- clean Pt(111), adsorbed product of the step SiMe3(NMe2) → SiMe3* + NMe2*, surface coverage 0.94 nm⁻²: r²SCAN on r²SCAN+rVV10 geometries (remark: the program warned about the relaxation's electronic state; the product may have lower forms) work function with the adsorbate 4.53 eV
- Zn(C2H5)F adsorbed on Ru(0001): rev-vdW-DF2 (remark: this method missed its lab check on binding energies) harmonic free energy of adsorption at 10 Pa (200 °C) -0.28 eV, harmonic free energy of adsorption at 10 Pa (300 °C) -0.04 eV, harmonic free energy of adsorption at 10 Pa (400 °C) 0.20 eV
- amorphous SiO2 with 4.1 OH/nm², MoO2Br2 adsorbed on a full inhibitor layer of acetic acid (bound by AcOH + OH* → C2H3O2* + H2O; 3.4 per nm²), less one molecule per cell,, supercell area of 1.45 nm²: optB88-vdW//r²SCAN+rVV10 (remark: not checked against measurements; one patch of a glass that a learned potential made; the slab has a lower form) molecular adsorption energy (negative if bound) -0.85 eV
- amorphous GaZnO_x (Ga/Zn = 1/2), Ga atom (neighbours O at 1.84, 1.85 and 1.89 Å; nearest metal Zn at 2.61 Å; 1.78 Å from the defect) with the most spin in its sphere at an O vacancy (charge +1; the missing O was bonded to 1 Ga and 2 Zn; nearest metals Zn at 1.6 Å, Ga at 1.8 Å, Zn at 2.4 Å, Ga at 3.2 Å and Zn at 3.4 Å): HSE06 on r²SCAN geometries (remark: a learned potential made the glass; this form is never the stable one in HSE06) net s spin on the atom (in its PAW sphere) 0.076 electrons, net p spin on the atom (in its PAW sphere) 0.097 electrons, net d spin on the atom (in its PAW sphere) 0.013 electrons
- tetragonal (P42/nmc) phase of HfO2 doped with Y on 18.8% of cation sites, with 4.69% of the O sites vacant for charge compensation, relaxed lattice parameters and positions (zero stress), one Hf26Y6O61 SQS, no configurational averaging: r²SCAN+rVV10 (remark: the tetragonal cell is distorted, and is tetragonal only on average; nearer to cubic than to tetragonal) effective coordination number of Y 7.1, mean bond length of Y 2.314 Å, effective coordination number of Hf 6.7, mean bond length of Hf 2.136 Å, effective coordination number of O 3.5, mean bond length of O 2.158 Å
- electron-impact ion-pair formation from gas-phase SnF2(NH2) giving SnF(NH2)⁺ and F⁻: r²SCAN-D4//ωB97X-D3(BJ) (remark: not checked against measurements) thermochemical threshold energy at 0 K 8.84 eV
- gaseous i-C4H10, name: isobutane: binary-encounter-Bethe (BEB) theory on Hartree-Fock orbitals with an ωB97M-V threshold peak total electron-impact ionization cross section 11.1 Å²
- the aqueous cleavage of the Si-N bond of Si(OH)3-N(CH3)2 (a cluster model of SiCN) by F⁻, 3 further explicit waters, etchant at 1 mol/L, associative path: DLPNO-CCSD(T)/CBS//B3LYP-D4 plus ωB97M-V/SMD solvation (remark: this method missed its lab check) Gibbs energy of the reactant complex relative to the separated reactants (25 °C) 20.2 kJ/mol, Gibbs energy of the first transition state relative to the separated reactants (Si-F forms, 25 °C) 51.6 kJ/mol, Gibbs energy of the intermediate relative to the separated reactants (adduct, 25 °C) 2.1 kJ/mol, Gibbs energy of the second transition state relative to the separated reactants (Si-N breaks, 25 °C) 5.0 kJ/mol, Gibbs energy of the product complex relative to the separated reactants (25 °C) -16.2 kJ/mol
- single Mo adatom at a close-packed step on Mo(110) with Al in every other edge site: transition-state theory on RPBE with r²SCAN+rVV10's prefactor (remark: the same calculation in r2SCAN+rVV10 missed its lab check on barriers; the adatom is metastable, as it's lower once it enters or rearranges the surface; the added element's arrangement is assumed) rate per path of hopping on the terrace (25 °C) 310 s⁻¹, rate per path of hopping on the terrace (100 °C) 29000 s⁻¹, rate per path of hopping on the terrace (250 °C) 5.1e+06 s⁻¹, rate per path of hopping on the terrace (400 °C) 8.9e+07 s⁻¹
- non-crystalline In–Ga–Zn oxide with [In]:[Ga]:[Zn] = 1:3:6, O atom (bonded to 1 In, 1 Ga and 2 Zn; 3.00 Å from the defect) at an O vacancy holding two H (charge 0; as two H on metals; the missing O was bonded to 1 In, 1 Ga and 2 Zn; nearest metals Ga at 1.8 Å, Zn at 1.8 Å, Zn at 2.5 Å, In at 2.9 Å and Zn at 3.5 Å): LAK on r²SCAN geometries (remark: such values missed their lab check; a learned potential made the glass; includes a lasting rearrangement of the glass) quadrupole coupling C_Q of ¹⁷O 2.32 MHz
- substitutional N at the Ti site 1.8 Å below the Si-terminated C54-TiSi2(111) surface, unit cell with a < b < c, N leaves the site during geometry optimization: RPBE on rescaled rev-vdW-DF2 geometries (remark: the same calculation in rev-vdW-DF2 missed its lab check on pure metals; the clean surface is partly reconstructed; metastable, as the impurity lies over 1 eV lower away from the site) substitution energy (N taken from gaseous NH3 minus 3/2 H2, Ti returned to solid Ti) 4.64 eV, segregation energy (from the like site 4.7 Å deep, negative if this site is favored) 0.00 eV
- clean W(110) surface versus an a-SiO2 surface with 4.1 OH groups per nm², initial uptake of HfI4 after the inhibitor acetylacetone (enol) (100 Pa; a full layer wherever it stays), 10 Pa precursor partial pressure: transition-state theory on optB88-vdW//r²SCAN+rVV10 (no better than guessing on published processes) (remark: r2SCAN+rVV10 missed its lab check on sticking probabilities; first steps on ideal surfaces, not a film's selectivity; one patch of a glass that a learned potential made; the limits are for a further step that takes 1 s or no time; the reference surface relaxed to a lower form; the slab has a lower form; this approach missed its lab check on selectivity) lower limit of log10 of the uptake rate on W(110) over that on SiO2 (250 °C) -16.2, lower limit of log10 of the uptake rate on W(110) over that on SiO2 (350 °C) -16.4, upper limit of log10 of the uptake rate on W(110) over that on SiO2 (250 °C) -15.2, upper limit of log10 of the uptake rate on W(110) over that on SiO2 (350 °C) -13.6
- gaseous PdMe2, name: dimethylpalladium: binary-encounter-Bethe (BEB) theory on Hartree-Fock orbitals with an ωB97M-V threshold (remark: not checked against measurements; Hartree-Fock's electronic state may differ from DFT's) electron-impact ionization rate coefficient (Maxwellian electrons, kT = 2 eV) 4.6e-16 m³/s, electron-impact ionization rate coefficient (Maxwellian electrons, kT = 3 eV) 3.1e-15 m³/s, electron-impact ionization rate coefficient (Maxwellian electrons, kT = 5 eV) 1.8e-14 m³/s, electron-impact ionization rate coefficient (Maxwellian electrons, kT = 10 eV) 8.7e-14 m³/s
- a-InGaZnO4 (cooling rate 270 K/ps), O atom (bonded to 1 In and 2 Ga; 2.96 Å from the defect) at an O vacancy holding one H (charge +1; as H on metal; the missing O was bonded to 2 In, 1 Ga and 1 Zn; nearest metals Ga at 1.8 Å, Zn at 2.2 Å, In at 2.6 Å, In at 2.8 Å and Ga at 3.3 Å): LAK on r²SCAN geometries (remark: such values missed their lab check; a learned potential made the glass) quadrupole coupling C_Q of ¹⁷O 5.29 MHz
- non-crystalline In–Ga–Zn oxide with [In]:[Ga]:[Zn] = 1:3:2, Ga atom (neighbours O at 1.89, 1.98, 2.06 and 2.18 Å; H at 1.65 Å; nearest metal Zn at 2.81 Å; 1.65 Å from the defect) at interstitial H (charge -1; as H on metal; nearest metals Ga at 1.6 Å, Zn at 2.0 Å, Ga at 2.6 Å, Ga at 2.9 Å and Ga at 3.0 Å): HSE06 ΔSCF on r²SCAN geometries (remark: not checked against measurements; a learned potential made the glass; usually not the lowest form at this charge; without the cell's charged background, about 0.2 eV higher per unit of positive charge) core-level Ga 2p binding-energy shift (relative to its element's mean in the defect-free film) -0.15 eV
- interstitially incorporated K in H-containing amorphous SiOCN (11% H), q = +1, cell-to-cell mean: DFT (r2SCAN) (remark: not checked against measurements; the glass is a bond-switching model) barrier to migrate 10 Å from its lowest site 1.12 eV
- HN(CH3)2 on the Si-terminated IrSi(011) surface (axes b < a < c): r²SCAN+rVV10//rev-vdW-DF2 (remark: the same calculation in rev-vdW-DF2 missed its lab check) adsorption energy (negative if bound) -1.98 eV, formation energy (against CH4(g), NH3(g) and H2(g)) 0.13 eV
- Ti diffusion along the Σ9 (114)[1-10] symmetric tilt grain boundary in bcc W: DFT (PBEsol) (remark: the same calculation in r2SCAN missed its lab check) activation energy including any defect formation (along [1-10]) 2.95 eV, activation energy including any defect formation (along [22-1]) 3.85 eV, activation energy in the easiest direction minus the bulk's -2.34 eV, activation energy in the easiest direction minus the bulk's, plus the segregation energy -2.71 eV
- CSi in P63mc, substitutional Se on the Si site at the (4,4) quadruple Shockley stacking fault on the (0001) plane, 4H stacking, Zhdanov numbers ordered toward the Si-polar face, net charge 0, vs. its bulk k site: r²SCAN (VASP) (remark: not checked against measurements; a lower structure may be missing) site energy (0.9 Å from the fault's middle towards the anion face, in hexagonal stacking) 0.211 eV, site energy (1.6 Å from the fault's middle towards the cation face, in cubic stacking) -0.036 eV, site energy (3.5 Å from the fault's middle towards the anion face, in cubic stacking) 0.073 eV, site energy (4.1 Å from the fault's middle towards the cation face, in cubic stacking) 0.106 eV, site energy (14.2 Å from the fault's middle towards the cation face, in hexagonal stacking) 0.284 eV
- isolated system of one neutral neon atom and one neutral xenon atom, lowest electronic state found, interaction energy divided by the bare nuclear Coulomb repulsion: scalar-relativistic r²SCAN (remark: this method missed its lab check on noble gases' repulsion below 80 eV) screening function (1.8 Å apart) 0.00147, screening function (2 Å apart) 0.000863, screening function (2.2 Å apart) 0.000484, screening function (2.4 Å apart) 0.000260, screening function (2.6 Å apart) 0.000134, screening function (2.8 Å apart) 6.43e-05
- Cu in Fm-3m, Al_Cu–Ru_Cu defect pair, supercell with 108 lattice sites: PBEsol on rescaled r²SCAN geometries (remark: not checked against measurements; only an order of magnitude, with no vibrational entropy) log10 of the equilibrium pairing constant (the pairs' concentration over the product of the lone atoms', all per host atom, in dilute solution at 100 °C) 4.4, log10 of the equilibrium pairing constant (the pairs' concentration over the product of the lone atoms', all per host atom, in dilute solution at 400 °C) 3.0
- gaseous SiMe3(SH): PBE0-D3(BJ) dipole moment 1.84 D, HOMO energy -7.05 eV, theoretical HOMO-LUMO gap 6.68 eV, zero-point energy 316.0 kJ/mol, standard entropy at 298 K 384 J/(mol K), harmonic wavenumber of the strongest infrared band 862 cm-1
- amorphous HfO2 with 6.7 OH per nm², C atom (bonded to 2 H and 2 C; 0.3 Å above the adsorbate-free surface's top heavy atom) of intact adsorbed BuSH, coverage 0.84 per nm²: r²SCAN on r²SCAN+rVV10 geometries (remark: one small patch, and a learned potential made the glass) Bader charge of C (ground state) 0.07 e, Bader charge of C (with the core hole, counting its charge) -1.07 e, adsorbate's gain of Bader electrons with the core hole (which overstates the charge transfer) 0.10
- Ta in Im-3m, vacancy-mediated migration of Ag, on the Ta sublattice, in a pair with one Ta vacancy: DFT (r2SCAN) (remark: not checked against measurements) migration barrier (in all three dimensions) 1.17 eV, top of the highest hop in which the guest moves (above the lowest guest-vacancy pair) 1.17 eV, solute-vacancy binding energy (positive if they attract) 0.30 eV